Simulation summary

- cubic SrVO3 (No. 221), spins alternating (110) planes: PBEsol (remark: doubtful) magnetic moment 0.00 μ_B/atom
- Hf2Zr2NbN5 (No. 160), -4.5% biaxial strain in the (0001) plane: PBE lattice parameter a 3.073 Å, lattice parameter c 40.89 Å, ρ 10.46 g cm⁻³, ⟨dNN⟩ 2.223 Å, shortest center-to-vertex distance in the N coordination polyhedron 2.209 Å, distance from nitrogen to the furthest atom in its first coordination sphere 2.279 Å
- Ti2Pd3AlI2 (No. 119): r²SCAN+rVV10 (remark: doubtful: it includes the strain energy of another functional's geometry) E_f -0.61 eV per atom
- PtNiGeSi (No. 6): PBE E_f -0.49 eV per atom
- YZr2Ni3Al3 (No. 38): PBE cell volume per atom 16.8 Å^3/atom
- AgAl (No. 59), +1.2% biaxial strain in the (010) plane: PBE calculated band gap Eg 0.00 eV
- Sc2TaNbO8 (P2), +6.75% shear strain between [010] and [100]: optB88-vdW (remark: doubtful) harmonic average of the effective mass of holes over crystal directions 3.465 m₀
- PdPt2Si3 (No. 99): SevenNet-l3i5 (machine-learned potential) shear modulus (VRH average) 21.93 GPa, VRH-averaged elastic modulus E 63.28 GPa, C11 178.4 GPa, C12 174.3 GPa, C13 169.4 GPa, C33 331.2 GPa
- InScNiO4 (No. 107): MACE-MPA-0 (machine-learned potential) cell volume per atom 11.7 Å^3/atom
- TiCd2 (No. 194): SevenNet-l3i5 (machine-learned potential) cell volume per atom 21.1 Å^3/atom
- TaNbP2 (No. 8), at 12 GPa: PBE distance from niobium to the furthest atom in its first coordination sphere 2.500 Å, ΔV/V0 -5.330 %
- PrCr2Al9 (P6/mmm): PBE lattice parameter a 8.368 Å, lattice parameter c 3.534 Å